First-principles data

| Formula | Case | Theory | Remark | Result |
|---|---|---|---|---|
| In2S3 bilayer (α-In2Se3 type) with the upper layer fourfold side down on the lower layer fourfold side up, sliding from AcBbA BcCaB to AcBbA CaAbC | biaxial strain ε = -2%, site order: bottom to top, uppercase = anion | DFT-LDA | not checked against measurements; a layer's own planes slip at some shifts, so it may keep its form only by symmetry; a change to the β form may be easier than sliding | sliding activation barrier Ea 17.33 meV per unit cell; sliding energy barrier per unit area 1.424 meV/Å² |
| MoSSe/MoSSe bilayer whose lower layer has its Se side up and upper layer its Se side down (S-Mo-Se then Se-Mo-S from the bottom), sliding from AbA BcB to AbA CaC | vertical pressure Pz = 2 GPa, site labels in bottom-up order, uppercase anions | rev-vdW-DF2 | not checked against measurements; sensitive to the choice of valence shells | sliding activation barrier Ea 27.54 meV per unit cell; sliding energy barrier per unit area 3.052 meV/Å²; interlayer shear strength 826 MPa |
| bilayer of GaSe-type In2SSe (S-In-In-Se from the bottom) sliding from AbbA BccB to AbbA CaaC stacking | stacking listed bottom to top, anions in uppercase | r2SCAN+rVV10 | not checked against measurements | sliding barrier (out of AbbA CaaC stacking) 18.22 meV per unit cell; peak interlayer shear stress (out of AbbA BccB stacking) 321 MPa |
| untwisted (0°) bilayer of MgCl2 atop HfS2 under in-plane interlayer translation from AbC AbC to AbC BcA | site letters run upward, cations lowercase and anions uppercase, layers constrained to equal in-plane lattice constants | r2SCAN+rVV10 | not checked against measurements | sliding barrier out of AbC AbC stacking 14.05 meV per unit cell; sliding energy barrier per unit area, starting from AbC AbC stacking 1.237 meV/Å²; interlayer slip barrier from AbC BcA stacking 7.65 meV per unit cell; peak interlayer shear stress out of AbC AbC stacking 278 MPa |